Simulation summary

Crystal & Symmetry & Case & Functional & Calculated minimum direct energy gap [eV] \\
\hline
ilmenite-type sodium bismuthate(V) & - & strained +5.4% in shear between [11-20] and [1-100] & HSE06@PBE & 2.615 \\
trigonal AlInCu₂O₄ & P-3m1 & - & GW (G0W0@PBE) & 2.650 \\
orthorhombic Ta₂Pt₃Se₈ & Pbam & (001) plane strained biaxially by -3% & PBE0@PBE & 1.853 \\
rhombohedral sodium lutetium sulfide & R-3m & - & TASK & 4.597 \\